First-principles data

Q: What does rev-vdW-DF2 give for Mo(NH2)(HF) adsorbed on the Mo/N-terminated (001) surface of β-Mo2N (remark: this method missed its lab check; some starts fell apart, so it may be short-lived)?
A: The energy of formation from Mo(s), HF(g), NH3(g) and H2(g) is -0.05 eV.

Task: estimate the HSE06 result for Ge on Si's site next to interstitial Co in diamond cubic Si in Fd-3m (charge +1, spin 1, about C2v symmetry, nucleus: Si with 3 Si at 2.35 to 2.39 Å, 1 Ge at 2.43 Å and 1 Co at 2.44 Å, 2.44 Å from the atom with the most spin, mean of 2 alike).
Answer: site spin magnetisation (Voronoi-cell integration) 0.031 electrons, spin-up minus spin-down s occupation in the atom's PAW sphere 0.002 electrons, local p-channel spin population (PAW-sphere projection) 0.018 electrons and d-projected spin magnetization within the atom's PAW sphere -0.003 electrons

Task: estimate the r2SCAN result for an O atom (bonded to 3 In; 2.77 Å from the defect) at an O vacancy holding two H (charge +2; as one H on metal and a hydroxyl; the missing O was bonded to 1 In, 1 Ga and 1 Zn; nearest metals Zn at 1.9 Å, In at 2.1 Å, Ga at 2.7 Å, Zn at 3.4 Å and Zn at 3.4 Å) in low-density non-crystalline InGaZnO4 (mass density 5.53 g/cm³) (remark: such values missed their lab check; a learned potential made the glass).
Answer: electric quadrupole coupling constant C_Q of the O-17 nucleus 4.38 MHz and quadrupole asymmetry parameter η 0.52

Q: What does PBE0-D3(BJ) give for the gas-phase reaction SbH2(NiPr2) → SbH2 + NiPr2?
A: The R(Sb-N_LG) in the reactant, LG = leaving group is 2.025 Å, the total Wiberg-Mayer bond index to the leaving ligand is 0.88, the relaxed force constant of the cleaved bond, before cleavage is 258 N/m, the atoms-in-molecules (AIM) charge on the leaving ligand in the reactant is -0.51 e and the bond snapping energy (electronic, unrelaxed fragments) is 219 kJ mol⁻¹.